First-principles data

## hexagonal NbCoB in P-62m, no. 189, compare: mixture
RPBE against the same mixture relaxed again results
RPBE energy relative to the mixture of competing phases: -18 meV per atom

## Ti2ReO6 in P42/mnm
r²SCAN results
shear elastic modulus: 105 GPa
Young's modulus: 277 GPa

## tetragonal MnNbO4 in I41md, no. 109
r2SCAN+U results
site magnetic moment (max.): 3.42 μ_B
saturation magnetization: 0.00 T
FM stabilisation energy against the most favourable competing order: -15.1 meV per magnetic atom

## tetragonal MgBeTe2 in I-42d, no. 122
HSE06 results
volume per atom: 28 Å^3/atom

## ZnFeInO4 in P4/mmm
r2SCAN+U results
D_calc: 5.04 g/cc
E_hull (compound itself excluded from the hull): 232 meV per atom

## cubic Cu2Mn3Se4 in P-43m, no. 215
r²SCAN results
energy gain ΔE of the lowest spin order identified, collinear or noncollinear, vs. the candidate's own order: 11.6 meV per magnetic atom
energy lowering due to spin noncollinearity with the structure frozen: 11.2 meV per magnetic atom
angle between the nearest non-collinear spins: 120 °
noncollinear (NCL) energy gain ΔE vs. the lowest collinear (CL) state: 10.1 meV per magnetic atom
noncoplanar stabilization energy relative to the most stable coplanar or collinear spin configuration: 0.0 meV per magnetic atom
energy of the FM state above the lowest magnetic order (collinear or noncollinear): 137 meV per magnetic atom

## monoclinic Y2PtP2S in Pm, no. 6
r2SCAN+rVV10 results
volume per atom: 19 Å^3/atom

## tetragonal VCu in P4/mmm, no. 123
r²SCAN results
site magnetic moment (max.): 1.37 μ_B
saturation magnetization: 0.00 T
spin polarization ratio at the Fermi energy (absolute value): 0.00 %
FM stabilisation energy against the most favourable competing order: -46 meV per magnetic atom

## Ni9Pt7 in R-3m
r²SCAN results
bulk modulus K: 217 GPa

## NiAs-type MnSe in P63/mmc, no. 194
HSE06 results
calculated electronic band gap: 2.1 eV
measured: MnSe (NaCl type, Fm-3m): band gap = 2.5 eV

## orthorhombic BaNb2Co2As4 in Pmna, no. 53
PET-OMat, harmonic, on a structure that the potential relaxed and DFT didn't results
MLIP-predicted lowest ω_opt(Γ) (< 0 if imaginary): 36 cm⁻¹
maximum phonon frequency at Γ from a machine-learned interatomic potential (no NAC): 285 cm⁻¹
MLIP-predicted frequency of the softest cell-doubling mode (negative for an unstable mode): 23 cm⁻¹
frequency of the most unstable phonon mode with a machine-learned interatomic potential (negative, or 0 if all modes are stable): 0 cm⁻¹
highest phonon wavenumber calculated with a machine-learning force field: 285 cm⁻¹
average phonon frequency from a machine-learning interatomic potential: 158 cm⁻¹

## Ra6Bi2O11 in C2/c
HSE06 results
calculated smallest direct gap: 2.91 eV

## cubic K2GeH6 in Fm-3m, no. 225
r²SCAN results
relative mass loss Δm/m0 for the first H2 release step: 1.29 %

## HfSnF6 in R-3
r²SCAN results
E_f: -3.4 eV/atom

## trigonal CoPt2Te4 in P-3m1, no. 164
r2SCAN+rVV10 results
volume per atom: 23 Å^3/atom

## triclinic CoPd2ZrO6 in P-1, no. 2
r²SCAN results
D_calc: 6.73 g/cc
E_hull (compound itself excluded from the hull): 101 meV per atom
cohesive energy: 5.16 eV/atom